First-principles data

Formula & Symmetry & Theory & Enthalpy of formation [eV/atom] & expt. \\
\hline
inverse spinel NiFe2O4 & Imma & r²SCANh & -1.77 & NiFe2O4 (trevorite, Fd-3m): formation enthalpy = -258.1 kcal/mol, or -1.599 eV/atom \\